Within r²SCAN, the (121) surface of NdAlO3 (Imma) (remark: 4f levels left out) is found to have an ionization potential of 6.65 eV.

Within r²SCAN, BaSb2O6(0001) surface (P-31m, no. 162) is found to have an ionization potential of 4.64 eV.

VLi3Se4(001) surface (I-42m, no. 121) was studied in r²SCAN, where its ionization potential equals 6.43 eV.

TiCuNaO3(11-1) surface (C2/m, no. 12) was studied in r²SCAN, where its ionization potential equals 4.97 eV.

TiRb2F6(0001) surface (P-3m1, no. 164) was studied in r2SCAN+U+rVV10, where its ionization potential equals 8.24 eV.

GaAsO3(001) surface (P-1, no. 2) was studied in r2SCAN+rVV10, where its ionization potential equals 6.54 eV.

The (10-10) surface of trigonal Te (P3121) was studied in r2SCAN+rVV10, where its ionization potential equals 4.94 eV. In the lab, Te (P3121) shows an ionisation energy of 4.9 eV (sum of gap and electron affinity).

Within r2SCAN+rVV10, In7Li3P8(100) surface (I-4m2, no. 119) is found to have an ionization potential of 5.10 eV.

Within r2SCAN+U+rVV10, CrOCl(001) surface (Pmmn, no. 59) is found to have an ionization potential of 6.78 eV.

The (112) surface of La2ScAlO6 (P21/c) was studied in r²SCAN, where its ionization potential equals 6.11 eV.

VO2(110) surface (P21/c, no. 14) was studied in r²SCAN, where its ionization potential equals 5.48 eV.

Within r2SCAN+rVV10, the (3-1-24) surface of RbPb12MoS14 (R-3) is found to have an ionization potential of 4.02 eV.